Compound & System & Functional & Length of the new H-N bond in the product [Å] \\
\hline
clean TiN(100) & reaction Si(nBu)(OH)3 → C4H11O3Si* + H* (by O-H scission, with the H going to the surface's N; Si(nBu)(OH)3 = butyltrihydroxysilane), surface cell area 1.16 nm² & r2SCAN+rVV10 & 1.03 \\